C_i at an asymmetric Σ27 GB in bcc W ((1 -4 1)/(-11 -4 5), 35.4°), site ranked 55 of 77 from the most stable by a learned potential, 0.78 solute atoms per nm² by r2SCAN + Landauer transport (remark: this method missed its lab check on pure metals' clean boundaries; may depend on the cell's size) → excess specific resistance relative to the clean boundary 0.057 fΩ m², resistance–area product (RA) 1.51 fΩ m², average electron reflection coefficient, incident from the (1 -4 1) grain 56.9 %, average electron reflection coefficient, incident from the (-11 -4 5) grain 55.9 %, Landauer G/A 0.3735 ×10¹⁵ S/m²
Sn at the Σ7 (321)[-111] symmetric tilt grain boundary in fcc Rh, substituting for Rh, 3.7 solute atoms per nm² by r2SCAN + Landauer transport (remark: this method missed its lab check on pure metals' clean boundaries; may not be converged) → excess specific resistance relative to the clean boundary 0.111 fΩ m², resistance–area product (RA) 0.614 fΩ m², average probability of electron reflection 58.7 %, Landauer G/A 0.9555 ×10¹⁵ S/m²
Ni guest atoms at the symmetric (10-13)[1-210] tilt boundary of hcp Ru, substituting for Ru, 2.25 solute atoms per nm² by PBEsol + Landauer transport (remark: the same calculation in r2SCAN missed its lab check on pure metals' clean boundaries; may not be converged) → excess specific resistance relative to the clean boundary 0.046 fΩ m², resistance–area product (RA) 0.366 fΩ m², average probability of electron reflection 39.0 %, Landauer G/A 1.066 ×10¹⁵ S/m²
Zn at the fcc Cu Σ13(510)[001] STGB, substituting for Cu, 3.07 solute atoms per nm² by LAK + Landauer transport (remark: the same calculation in r2SCAN missed its lab check on pure metals' clean boundaries; may not be converged) → excess specific resistance relative to the clean boundary 0 fΩ m², resistance–area product (RA) 0.116 fΩ m², average probability of electron reflection 11.5 %, Landauer G/A 0.9968 ×10¹⁵ S/m²
Ag at the bcc Mo Σ19(116)[1-10] STGB, substituting for Mo, 1.63 solute atoms per nm² by PBEsol + Landauer transport (remark: the same calculation in r2SCAN missed its lab check on pure metals' clean boundaries; may not be converged) → excess specific resistance relative to the clean boundary 0.045 fΩ m², resistance–area product (RA) 0.865 fΩ m², average probability of electron reflection 52.4 %, Landauer G/A 0.6055 ×10¹⁵ S/m²
Ru substituting for Al at the Σ5 (310)[001] symmetric tilt grain boundary in θ-CuAl2, 2.2 solute atoms per nm² by LAK + Landauer transport (remark: the same calculation in r2SCAN missed its lab check on pure metals' clean boundaries; may include another fault beside the boundary; may not be converged) → excess specific resistance relative to the clean boundary 0.357 fΩ m², resistance–area product (RA) 0.881 fΩ m², average probability of electron reflection 44.5 %, Landauer G/A 0.5044 ×10¹⁵ S/m²
W substituting for Al at the Σ9 (221)[1-10] symmetric tilt grain boundary in CsCl-type RuAl, 3.75 solute atoms per nm² by PBEsol + Landauer transport (remark: the same calculation in r2SCAN missed its lab check on pure metals' clean boundaries; the solute hardly binds there; the solute's site lies off the boundary plane; may not be converged) → excess specific resistance relative to the clean boundary 0.447 fΩ m², resistance–area product (RA) 1.27 fΩ m², average probability of electron reflection 63.6 %, Landauer G/A 0.5021 ×10¹⁵ S/m²